Compound	Space group	System	Method	DOS within ~0.4 eV of EF [states/eV per atom]
Ta2Se	P4/nmm	-	HSE06+D3(BJ)	0.488
Ru5Rh7	P2/m	Pd substituting for Rh (next to 5 Rh and 7 Ru), 1 in 14	hybrid DFT (HSE06)	0.735
Ni2AuSn4	R-3m	Li substituting for Au, 1 in 4	SOGGA	0.382
Sr2Ir4InSb3	C222	Sn_{Sb} center (4-fold site), 1-in-9 replacement	optB88-vdW	0.591